Simulation summary

According to r²SCAN, Ag5 Bi2 Cs1 (space group P3m1, no. 156) (remark: without LO-TO splitting) has a highest optical phonon frequency at Γ of 154 cm-1. According to r²SCAN, Ga1 K1 S4 Sn1 (space group I-4, no. 82) (+1.5% equibiaxial strain in (001), other strain components zero) (remark: without LO-TO splitting) has a highest optical phonon frequency at Γ of 364 cm-1. According to r²SCAN, CaZr2SO8 (space group Cmmm) (remark: doubtful: two programs disagree under PBEsol; without LO-TO splitting) has a highest optical phonon frequency at Γ of 837 cm-1. According to SevenNet-l3i5 (machine-learned potential), Ag8 Al1 (space group I4/mmm, no. 139) ((110)-plane biaxial strain: -1.5%) (remark: without LO-TO splitting) has a highest optical phonon frequency at Γ of 174 cm-1. According to r²SCAN, Lu2Tl2SSe3 (space group P3m1) (remark: without LO-TO splitting) has a highest optical phonon frequency at Γ of 255 cm-1. At the GGA-PBEsol level, Sr2AuP (space group R-3m) (remark: without LO-TO splitting) shows a highest optical phonon frequency at Γ of 213 cm-1. According to GGA-PBEsol, C1 Mo1 Nb1 Sn1 (space group P-3m1, no. 164) (remark: without LO-TO splitting) has a highest optical phonon frequency at Γ of 657 cm-1. According to SevenNet-l3i5 (machine-learned potential), B1 Ca2 Cu1 (space group R3m, no. 160) (remark: without LO-TO splitting) has a highest optical phonon frequency at Γ of 373 cm-1.